{"formula": "cubic Ag (111) deposited on cubic BaTe (100)", "xc": "r2SCAN+rVV10", "d_min (film–substrate) [Å]": 3.07, "potential step due to the interface dipole [eV]": 1.42}
{"formula": "hexagonal Mo2GaC (0001) deposited on orthorhombic LaYO3 (110)", "xc": "r2SCAN+rVV10", "d_min (film–substrate) [Å]": 1.87, "potential step due to the interface dipole [eV]": 2.76}